| Compound | Symmetry | Case | Theory | Remark | Principal ²⁷Al hyperfine value (smallest in size) [MHz] | Principal ²⁷Al hyperfine value (middle in size) [MHz] | Principal ²⁷Al hyperfine value (largest in size) [MHz] |
|---|---|---|---|---|---|---|---|
| wurtzite AlN | P63mc | Tc on Al's site, charge +1, spin 1/2, about Cs symmetry, nucleus: Al with 4 N at 1.89 to 1.91 Å, 3.22 Å from the atom with the most spin | DFT-HSE06 | the isotropic part lacks core polarization | 8.89 | 9.67 | 14.4 |
| alpha-Al₂O₃ | - | C_Al–Zn_Al, charge -1, spin 1/2, about C1 symmetry, nucleus: Al with 6 O at 1.75 to 2.12 Å, 3.09 Å from the atom with the most spin | DFT-HSE06 | the isotropic part lacks core polarization | 15.0 | 15.3 | 19.7 |